With DFT (r2SCAN), we obtain for an In atom (bonded to 4 O; 3.97 Å from the defect) at interstitial H (charge -1; as H on metal; nearest metals Zn at 1.8 Å, In at 1.8 Å, Ga at 2.3 Å, Zn at 2.6 Å and In at 3.5 Å) in amorphous In-Ga-Zn-O (In:Ga:Zn = 3:1:2) (remark: such values missed their lab check, which had only other elements; a learned potential made the glass; usually not the lowest form at this charge) a C_Q(¹¹⁵In) of -358 MHz and a quadrupolar asymmetry parameter η_Q of 0.42.
Calculations on thermal ALD of Mo on Mo(110) from MoOCl4, then CH3CH2I, then H2 (doses: 10 Pa for 2 s then 100 Pa for 10 s then 100 Pa for 10 s, with 5 s purges) with a mean-field microkinetic model on optB88-vdW//rev-vdW-DF2 (worse than guessing on published processes) (remark: this model missed its lab check; saturation is unsure, as dense layers rebuild the surface; no growth of Mo, with solid MoCl2 favoured; that may be false, as this functional puts deposition too far uphill; not yet steady) yield a net Mo gain per ALD cycle at a substrate temperature of 100 °C of 0.00 atoms/nm².
With r2SCAN+rVV10, we obtain for polar o-HfO2 with 6.25% of the cations replaced by La and 1.56% of the O sites left vacant as compensation ((111)-oriented film, ε = -3% (biaxial), one Hf30La2O63 special quasirandom structure, monodomain, x1 along the long cell axis, x3 along P referenced to fluorite) (remark: not checked against measurements) an elastic stiffness C11 of 419 GPa, an elastic stiffness C22 of 388 GPa, an elastic stiffness C33 of 393 GPa, an elastic stiffness C23 of 135 GPa, an elastic stiffness C13 of 143 GPa and an elastic stiffness C12 of 172 GPa.
With ωB97M-V//r2SCAN+rVV10, we obtain for the reaction O-H* + Ru(PhEt)(Et-chd) → O-Ru(PhEt)(Et-chd·H)* (Ru(PhEt)(Et-chd) = (1-ethyl-1,4-cyclohexadiene)(ethylbenzene)ruthenium) at a full inhibitor layer of (dimethylamino)trimethylsilane (bound by SiMe3(NMe2) + H* → SiC3H9* + C2H7N; 2.8 per nm²) on amorphous SiO2 film surface with an areal OH density of 4.1/nm² (supercell area of 1.45 nm²) (remark: not checked against measurements; a spectator ligand has slipped on or left its metal; one patch of a glass that a learned potential made; the slab has a lower form) a reaction energy with the products still adsorbed, referenced to the separated reactants of 1.90 eV.
Calculations on Hf0.5Zr0.5O2 in the tetragonal P42/nmc structure with Al replacing 12.5% of the cations, charge-balanced by vacancies on 3.12% of the O sites (lattice-matched to the polar phase's (111) plane under 0% biaxial strain, own minimum-energy orientation, cation disorder from a single Hf14Zr14Al4O62 SQS) with r2SCAN+rVV10 (remark: the tetragonal cell is distorted, and is tetragonal only on average) yield a mass per unit volume of 7.705 g cm⁻³ and an effective frequency of the polar lattice vibrations of 282 1/cm.
With PBE0-D3(BJ)//ωB97X-D3(BJ), we obtain for the gas-phase ion-pair dissociation e⁻ + CF2ClBr → CF2Br⁺ + Cl⁻ + e⁻ (remark: not checked against measurements) a 0 K thermochemical threshold energy of 8.23 eV.
Calculations on the reaction [C2H5O]* + Mo(cht)(CO)3 → [C2H5O]Mo(cht)(CO)2* + CO (Mo(cht)(CO)3 = tricarbonyl(cycloheptatriene)molybdenum) at a full inhibitor layer of ethanol (bound by EtOH + OH* → C2H5O* + H2O; 5.4 per nm²), less one molecule per cell, on amorphous Al2O3 with 7.2 OH per nm² (1.11 nm² cell) with rev-vdW-DF2//r2SCAN+rVV10 (remark: not checked against measurements; one patch of a glass that a learned potential made; the slab has a lower form) yield a reaction energy with the products still adsorbed, referenced to the separated reactants of 0.50 eV and an overall reaction energy, separated reactants to separated products of 0.51 eV.
Calculations on interstitial H in MgO (Fm-3m) (charge -1) with DFT (r2SCAN) yield a H self-force constant (same in all directions) of 11.0 eV/Å².